Simulation summary

aluminum phosphate (AlPO4) [I-4, #82] by HSE06 hybrid DFT → theoretical bandgap 7.7 eV [experiment: AlPO4 (phase not stated): optical gap = 8.1 eV]
CrGe3Te2 [R-3m, #166] by r2SCAN+rVV10 → theoretical bandgap 0.0 eV
MnPd3Ge2 [Pnma, #62] by r2SCAN meta-GGA → theoretical bandgap 0.0 eV
CsCoO2 [I-42d, #122] by HSE06 hybrid DFT → theoretical bandgap 3.0 eV
Rb3N2Br9 [P4/mmm, #123] by HSE06 hybrid DFT → theoretical bandgap 2.6 eV
La4BiO4I [Pmmn] by HSE06 hybrid DFT → theoretical bandgap 0.5 eV
YThFe4 [F-43m, #216] by r2SCAN meta-GGA → theoretical bandgap 0.0 eV
Pb2Mg(BO3)2 [R-3m, #166] by DD-r2SCANH with spin-orbit coupling → theoretical bandgap 3.8 eV
orthorhombic stannous fluoride by HSE06 hybrid DFT → theoretical bandgap 4.2 eV
Ba2AuBi [Fm-3m, #225], NM calculation by r2SCAN+rVV10 → theoretical bandgap 0.7 eV
PtSeS [P3m1, #156] by HSE06 hybrid DFT → theoretical bandgap 0.5 eV
ordered AuI0.75Cl0.25 [Cmm2, #35] by rev-vdW-DF2 → theoretical bandgap 1.2 eV
W6Co7 [R-3m, #166] by r2SCAN meta-GGA → theoretical bandgap 0.0 eV
Mn3Fe3BP2 [P-62m, #189] by DFT (PBE) → theoretical bandgap 0.0 eV
MgAl2Se4 [P3m1, #156] by r2SCAN meta-GGA → theoretical bandgap 0.2 eV
FrRbGaF5 [Pmmm] by r2SCAN meta-GGA → theoretical bandgap 6.3 eV
HgCdSe2 [P212121] by HSE06 hybrid DFT → theoretical bandgap 1.1 eV
Li5CuAs2 [P-6m2] by HSE06 hybrid DFT → theoretical bandgap 0.0 eV
Ca2MnO2(OH)3 [P-1, #2] by r2SCAN+U+rVV10 → theoretical bandgap 2.5 eV
RbKMgF4 [R3m, #160] by PBE0 → theoretical bandgap 8.4 eV
Ba3ZnTa2O9 [P-3m1] by r2SCANh → theoretical bandgap 4.8 eV
LiCuO2 [C2/m, #12] by an optimally tuned hybrid with spin-orbit coupling → theoretical bandgap 2.4 eV
U5ON3 [P21/m, #11] by r2SCAN meta-GGA → theoretical bandgap 0.0 eV
Ba3Dy2O3(BO3)2 [P63/mmc, #194] by HSE06 hybrid DFT (remark: 4f levels left out) → theoretical bandgap 4.8 eV